1. LiSH (No. 9): r2SCAN+rVV10 pressure coefficient of the mean refractive index 22.66 10⁻³ per GPa, max. stress optical coefficient (SOC) 29.2 per TPa, highest AO figure of merit for longitudinal acoustic waves 16.84 10⁻¹⁵ s³/kg, maximum Brillouin figure of merit n⁷p²/(ρv) 598 10⁻⁹ m² s/kg
2. Li₂CuSi (No. 216): r²SCAN heat of formation -0.28 eV atom⁻¹
3. RaSr₂Ca (No. 225): r²SCAN heat of formation 0.04 eV atom⁻¹
4. Si5H4 (Imma): r2SCAN+rVV10 DOS effective mass of electrons mde 1.05 m0, electron effective mass in the lightest direction 0.12 m0, splitting between the lowest and next conduction bands at the conduction band minimum 0.42 eV, hole DOS mass 0.85 m0, lowest hole effective mass in any crystal direction 0.14 m0, splitting between the top two valence bands at the VBM 0.31 eV
5. Sr₂HgWO₆ (No. 12): r²SCAN atomic volume 14.2 A^3/atom
6. Hf₆RuSb₂ (No. 189): linear response in r2SCAN electron-phonon coupling constant λ 0.73
7. Al₂UO₆ (No. 136): r²SCAN atomic volume 10.7 A^3/atom
8. KPt₂Se₃ (No. 166): r2SCAN+rVV10 (remark: without LO-TO splitting) maximum zone-center phonon frequency (no LO-TO splitting) 228 cm^-1
9. pyrite-type CdS₂ (No. 205): a calculation of effective masses (r2SCAN on HSE06's structure, without spin-orbit coupling) lowest hole effective mass in any crystal direction 0.58 m0, mh* along the heaviest direction 0.58 m0, splitting between the top two valence bands at the VBM 0.00 eV, smallest vertical gap to the next band up among states near the conduction band edge 0.67 eV, minimum vertical separation between the two highest valence bands near the VBM (r2SCAN) 0.00 eV
10. SrMgCd₃ (No. 119): r²SCAN atomic volume 26.9 A^3/atom
11. Na2ZnGeS4 (I-4): a fit to the RPA's screening (on r2SCAN's bands) inverse screening radius 1.18 Å⁻¹
12. SbSeI (C2/m): r2SCAN+D4 D_calc 5.53 g/cc; vs experiment: SbSeI (Pnma): density 5.88 g/cm³ (298 K, X-ray)